First-principles data

Crystal  Space group  Theory  Hole mass (harmonic mean over directions) [m_e]
orthorhombic ordered Mg0.8Cd0.2O  Immm, no. 71  GGA-PBE  1.832
Al4GeO8  C2/m  GGA-PBEsol  4.093